Calculated properties

single iridium atom on the (0001) face of ruthenium; transition-state theory on PBEsol with r2SCAN+rVV10's prefactor (remark: the same calculation in r2SCAN+rVV10 missed its lab check on barriers); single-path hopping rate in the most favourable direction at 25 °C: 1200 s⁻¹; single-path hopping rate in the most favourable direction at 100 °C: 90000 s⁻¹; single-path hopping rate in the most favourable direction at 250 °C: 1.2e+07 s⁻¹; single-path hopping rate in the most favourable direction at 400 °C: 1.9e+08 s⁻¹
one Cu adatom on Cu(111) with substitutional Ru at x = 0.25 in the first atomic layer; transition-state theory on r2SCAN+rVV10 with PBEsol's prefactor (remark: not checked against measurements; the slab's magnetism may be an artefact; the added element's arrangement is assumed); single-path hopping rate in the most favourable direction at 25 °C: 9.7e+10 s⁻¹
one Mo adatom on Mo(110) with substitutional Ru at x = 0.25 in the first atomic layer; transition-state theory on PBEsol with r2SCAN+rVV10's prefactor (remark: not checked against measurements; the added element's arrangement is assumed); single-path hopping rate in the most favourable direction at 25 °C: 0.00012 s⁻¹; single-path hopping rate in the most favourable direction at 100 °C: 0.24 s⁻¹; single-path hopping rate in the most favourable direction at 250 °C: 1300 s⁻¹; single-path hopping rate in the most favourable direction at 400 °C: 150000 s⁻¹